First-principles data

A surface Ti atom (bonded to 5 N, and to Cl of the adsorbate; level with the adsorbate-free surface's top heavy atom; one of 4 alike) beside intact adsorbed TiCl4 on bare TiN(100) surface (coverage 0.86 per nm²) was studied in r2SCAN ΔSCF on r2SCAN+rVV10 geometries (remark: its lab check passed, but had no case like this; its calibration, in a metal, may not carry over), where its Ti 2p3/2 binding energy (referenced to the Fermi level, calibrated to one measured line) equals 454.88 eV.
Within dielectric-dependent range-separated hybrid r2SCAN, bromine-doped phosphorene, bromine on the phosphorus site, free-standing monolayer (remark: such values missed their lab check) is found to have a (0/1-) level relative to the valence band maximum of 1.87 eV, a (0/1-) level's depth below the conduction band minimum of 0.28 eV and a (0/-1) transition level referenced to vacuum of -3.89 eV.